{"formula": "fcc Rh(100) under a thin melt-quenched SiC layer", "case": "layer of 43 atoms per nm², mean of 2 samples, 116 Å² surface cell", "xc": "r2SCAN", "remark": "not checked against measurements; a learned potential made the layer", "k∥-conserving fraction of electron reflection": 0.62, "electron interband reflection coefficient": 0.33}
{"formula": "bare Ru(0001) surface", "case": "reaction C2H5O* + H2 → EtOH + H* at a full inhibitor layer of ethanol (bound by EtOH → C2H5O* + ½ H2; 5.7 per nm²), 1.57 nm² supercell", "xc": "RPBE//r2SCAN+rVV10", "remark": "r2SCAN+rVV10 missed its lab check on layers' densities and losses; a barrierless path may exist; a higher saddle may lie on the way; includes a rearrangement of the surface; the adsorbed molecule has a nearly broken bond", "barrier height measured from the adsorbed state [eV]": 0.13}